Computed values

monoclinic GaAl3PSb2As (Pm) was studied in DFT-PBEsol, where its mean atomic volume equals 25.1 Å³/atom.